rhombohedral CaLa2Co [R3m] by r2SCAN => cell volume per atom 34 Å3/atom
cubic Zn4P6N12S [I-43m], T/K = 600 by r2SCAN => lattice contribution to the thermal conductivity 13 W/(m·K), κ_ph with boundary scattering for 100 nm grains 5.6 W/(m·K), phonon thermal diffusivity 4.6 mm²/s
monoclinic Cs2Hg2NiBr8 [C2/m] by r2SCAN+U+rVV10 => number of 5p electrons per cesium atom in filled states 6.0, occupied Cs 5p band centre relative to the VBM -6.77 eV, number of 5d electrons per mercury atom in filled states 9.9, occupied Hg 5d band centre relative to the VBM -6.12 eV, number of 3d electrons per nickel atom in filled states 8.3, occupied Ni 3d band centre relative to the VBM -3.74 eV
Sr2IrC [Immm], 193Ir Mössbauer spectrum by r2SCAN+rVV10 => QS(Ir) -13.80 mm/s, EFG tensor eigenvalue V_zz for Ir -89.5 ×10²¹ V/m², Ir quadrupolar asymmetry parameter η_Q 0.01
Bi(0001)/WO2(100) stack by r2SCAN+rVV10 => work of separation 0.60 J m-2, W_ad (capped at 2γ_metal) 0.46 J m-2, Young contact angle θ_Y 0 °
MgTiIrGa [F-43m], electrons by HSE06 + spin-orbit coupling => thermoelectric power at 300 K and a carrier density of 1e+18 cm⁻³ -682 μV/K, thermoelectric power at 300 K and a carrier density of 1e+19 cm⁻³ -484 μV/K, thermoelectric power at 300 K and a carrier density of 1e+20 cm⁻³ -289 μV/K, thermoelectric power at 300 K and a carrier density of 1e+21 cm⁻³ -123 μV/K
tetragonal V2CoIr2CuAl2 [P-4m2] by r2SCAN + spin-orbit coupling => m_L(Co) with spins along the c direction 0.027 μ_B, orbital moment per Co atom (M ∥ a) 0.026 μ_B
monoclinic CoNiIr2 [C2/m] by r2SCAN => EFG tensor eigenvalue V_zz for Ir 4.22 ×10²¹ V/m², Ir quadrupolar asymmetry parameter η_Q 0.29, magnitude of C_Q(Ir) 83.3 MHz, highest pure quadrupole resonance frequency of iridium 42.3 MHz
a-Al0.9Ta0.1O1.6/4H-SiC stack by r2SCAN (remark: a learned potential made the glass) => dielectric layer mass density 3.754 g/cc, high-frequency dielectric constant of the insulator 2.881
monoclinic V2Ru3Ir [P2/m], 193Ir Mössbauer effect by r2SCAN => QS(Ir) -1.74 mm/s, EFG tensor eigenvalue V_zz for Ir -11.3 ×10²¹ V/m², Ir quadrupolar asymmetry parameter η_Q 0.12
hexagonal Zr3Ir2PdZn3 [P-62m] by r2SCAN => magnitude of C_Q(Ir) 639 MHz, highest pure quadrupole resonance frequency of iridium 319 MHz
Bi2IrO6 [Pc] by r2SCAN => net spin magnetic moment including spin–orbit interaction 0.37 μB per formula unit
rhombohedral Pd12CuAu6 [R-3] by r2SCAN => magnitude of C_Q(Au) 13.6 MHz, highest pure quadrupole resonance frequency of gold 7.59 MHz
monoclinic In2GaF6 [C2/m] by r2SCAN => luminous transmittance T_lum for a 10 nm thin film 88 %
rhombohedral Ba8Pt3S [R-3m] by r2SCAN+rVV10 => bare plasma frequency ω_pl 1.93 eV, v_F,rms 3.26 ×10⁵ m/s, ρλ 44.6 ×10⁻¹⁶ Ω m², smallest intraband plasma frequency 1.93 eV, ω_p,max 1.94 eV, ρλ along the most favorable axis 43.2 ×10⁻¹⁶ Ω m²
hexagonal Ta2VB6 [P6/mmm] by r2SCAN + spin-orbit coupling => magnetic anisotropy energy density 0.020 MJ/m³, MAE 0.010 meV per magnetic atom
tetragonal NiCu2Au [I4/mmm] by r2SCAN => EFG tensor eigenvalue V_zz for Au 5.48 ×10²¹ V/m², Au quadrupolar asymmetry parameter η_Q 0.00, magnitude of C_Q(Au) 72.5 MHz, highest pure quadrupole resonance frequency of gold 36.2 MHz
orthorhombic Pt5AuZn2 [Pbam] by r2SCAN => EFG tensor eigenvalue V_zz for Au -12.6 ×10²¹ V/m², Au quadrupolar asymmetry parameter η_Q 0.17, magnitude of C_Q(Au) 166 MHz, highest pure quadrupole resonance frequency of gold 83.4 MHz
trigonal SrTiTeO6 [P312] by r2SCAN => Sr c-axis RMS displacement at 298 K 0.076 Å, Sr RMS displacement ⊥ c at 298 K 0.097 Å, Ti c-axis RMS displacement at 298 K 0.101 Å, Ti RMS displacement ⊥ c at 298 K 0.066 Å, Te c-axis RMS displacement at 298 K 0.076 Å, Te RMS displacement ⊥ c at 298 K 0.061 Å
tetragonal La4Au [I4/m] by r2SCAN => magnitude of C_Q(Au) 110 MHz, highest pure quadrupole resonance frequency of gold 54.9 MHz
P4/mmm Sr2Nb5O9(001) on Pn-3m SiC2N4(100) by r2SCAN+rVV10 => interface dipole -2.04 eV
rhombohedral AuCrSe2 [R-3m] by r2SCAN => EFG tensor eigenvalue V_zz for Au -41.6 ×10²¹ V/m², Au quadrupolar asymmetry parameter η_Q 0.00, magnitude of C_Q(Au) 550 MHz, highest pure quadrupole resonance frequency of gold 275 MHz
rhombohedral Ag3VSe3S [R3m], conduction-band electrons by HSE06 + spin-orbit coupling (remark: The electrons are so heavy that they may hop rather than move in bands, which the calculation assumes) => thermoelectric power at 900 K and a carrier density of 1e+18 cm⁻³ -837 μV/K, thermoelectric power at 900 K and a carrier density of 1e+19 cm⁻³ -672 μV/K, thermoelectric power at 900 K and a carrier density of 1e+20 cm⁻³ -474 μV/K, thermoelectric power at 900 K and a carrier density of 1e+21 cm⁻³ -275 μV/K
film of cubic CaTe(100) on monoclinic Ga2S3(010) by r2SCAN+rVV10 => interface dipole -0.68 eV